Simulation summary

Calculations on MgAg6Zn (space group P4/mmm) with r²SCAN yield a magnitude of the Zn quadrupole coupling constant of 0.371 MHz and a highest Zn NQR frequency of 0.111 MHz. With r²SCAN, we obtain for the beryllium aluminum fluoride BeAlF5 (space group No. 15) a magnitude of the Al quadrupole coupling constant of 1.37 MHz and a highest Al NQR frequency of 0.397 MHz.